{"formula": "CoSnF6", "sg": "R-3", "case": "(10-10)-oriented surface, 4.5 Å film", "xc": "HSE06 hybrid DFT", "E_vac − E_VBM [eV]": 7.8}
{"formula": "In3Al2PSb4", "sg": "Cm", "case": "(010)-oriented surface, 8.8 Å film", "xc": "DFT-LDA", "E_vac − E_VBM [eV]": 4.9}
{"formula": "Li2PbGeSe4", "sg": "I-42m", "case": "(100)-oriented surface, 6.8 Å film", "xc": "optPBE-vdW", "E_vac − E_VBM [eV]": 6.2}
{"formula": "CaTlTeI", "sg": "R3m", "case": "sheet, 2 layers", "xc": "HISS", "remark": "doubtful", "E_vac − E_VBM [eV]": 6.6}
{"formula": "InSe2", "sg": "C2/m", "case": "sheet, 1 layer", "xc": "rVV10", "E_vac − E_VBM [eV]": 5.7}
{"formula": "YH2Cl", "sg": "P6/mmm", "case": "(11-20)-oriented surface, 3.8 Å film", "xc": "r2SCAN meta-GGA", "E_vac − E_VBM [eV]": 6.3}
{"formula": "Al2B4N5P", "sg": "R3", "case": "sheet, 2 layers", "xc": "rev-vdW-DF2", "remark": "doubtful", "E_vac − E_VBM [eV]": 5.5}
{"formula": "Pb2Bi2S5", "sg": "P-3m1", "case": "sheet, 2 layers", "xc": "r2SCAN+rVV10", "E_vac − E_VBM [eV]": 6.3}
{"formula": "Ca2MnI6", "case": "substitutional Co on the Mn site in a sheet, 1 in 4", "xc": "GGA-PBEsol", "E_vac − E_VBM [eV]": 5.9}
{"formula": "Cd3ZnS3Se", "sg": "Cm", "case": "(010)-oriented surface, 6.1 Å film", "xc": "HSE06 hybrid DFT", "E_vac − E_VBM [eV]": 6.6}
{"formula": "MgCd2Hg2Te5", "sg": "R3m", "case": "(11-20)-oriented surface, 9.2 Å film", "xc": "MS1", "E_vac − E_VBM [eV]": 5.3}
{"formula": "BaSr2CrF8", "sg": "P-1", "case": "(110)-oriented surface, 10.6 Å film", "xc": "HSE06 hybrid DFT", "E_vac − E_VBM [eV]": 6.1}
{"formula": "Mg2Cd3S4Se", "sg": "R3m", "case": "(11-20)-oriented surface, 4.1 Å film", "xc": "HSE06 hybrid DFT", "E_vac − E_VBM [eV]": 6.6}
{"formula": "Sr2Bi2O2S3", "sg": "C2/m", "case": "(010)-oriented surface, 5.9 Å film", "xc": "r2SCAN meta-GGA", "E_vac − E_VBM [eV]": 3.6}
{"formula": "Cd2Hg2ZnTe5", "sg": "I-4m2", "case": "(100)-oriented surface, 4.5 Å film", "xc": "HSE06 hybrid DFT", "E_vac − E_VBM [eV]": 5.6}
{"formula": "NiTaO4", "sg": "I41md", "case": "(110) surface, 4.6 Å film", "xc": "r2SCAN meta-GGA", "E_vac − E_VBM [eV]": 7.6}
{"formula": "Ba2PN3", "sg": "Cmcm", "case": "(110)-oriented surface, 5.5 Å film", "xc": "GGA-PBEsol", "E_vac − E_VBM [eV]": 2.6}
{"formula": "Al2BP3", "sg": "Imm2", "case": "(100)-oriented surface, 3.6 Å film", "xc": "r2SCAN+D3(BJ)", "E_vac − E_VBM [eV]": 6.0}
{"formula": "Ge2ZrF8", "sg": "C2/m", "case": "sheet, 1 layer", "xc": "vdW-DF2", "E_vac − E_VBM [eV]": 7.7}
{"formula": "CdHgTe2", "sg": "I-42d", "case": "(110)-oriented surface, 13.8 Å film", "xc": "GGA-PBEsol", "E_vac − E_VBM [eV]": 5.0}
{"formula": "Pb6STe5", "sg": "P-3m1", "case": "(10-10)-oriented surface, 3.9 Å film", "xc": "vdW-DF-cx", "E_vac − E_VBM [eV]": 4.6}
{"formula": "RbHgBr3", "sg": "C2/m", "case": "(001)-oriented surface, 20.4 Å film", "xc": "DFT-LDA", "E_vac − E_VBM [eV]": 6.4}
{"formula": "Rb2P2MnS6", "sg": "P2_1/c", "case": "(010)-oriented surface, 12.2 Å film", "xc": "GAM", "E_vac − E_VBM [eV]": 4.5}
{"formula": "Ga3NPAs", "sg": "Imm2", "case": "(010)-oriented surface, 5.5 Å film", "xc": "HSEsol", "E_vac − E_VBM [eV]": 5.1}